AlGaN2 (P3m1, No. 156), 2 + 2 superlattice; HSE; density ρ: 4.762 g cm⁻³; average nearest-neighbor distance ⟨dNN⟩: 1.907 angstrom; lattice parameter a: 3.144 angstrom; c: 10.16 angstrom; avg. distance from Ga to its 4 NNs: 1.936 angstrom; avg. distance from Al to its 4 NNs: 1.902 angstrom
LaSc3As2P2 (Cmm2), 2 + 2 superlattice; r²SCAN; density ρ: 4.582 g cm⁻³; average nearest-neighbor distance ⟨dNN⟩: 2.730 angstrom; lattice parameter a: 7.914 angstrom; length of lattice vector b: 11.20 angstrom; c: 7.938 angstrom; avg. distance from As to its 6 NNs: 2.828 angstrom
ZnSnTe2 (P-3m1, No. 164), 3 + 3 superlattice; r²SCAN; density ρ: 6.607 g cm⁻³; average nearest-neighbor distance ⟨dNN⟩: 2.995 angstrom; lattice parameter a: 4.259 angstrom; c: 21.08 angstrom; avg. distance from Sn to its 6 NNs: 3.121 angstrom; avg. distance from Zn to its 6 NNs: 2.930 angstrom
AuZn3 (I4/mmm, No. 139); r²SCAN; density ρ: 11.02 g cm⁻³; average nearest-neighbor distance ⟨dNN⟩: 2.745 angstrom; lattice parameter a: 3.931 angstrom; c: 7.667 angstrom; avg. distance from Zn to its 12 NNs: 2.757 angstrom